Computed values

PBEsol run on Si: silicon with 2 O and 2 P added, and 2 Si removed, in charge state +1, structure 7b6806 finished: ΔE vs. initial structure = -0.73 eV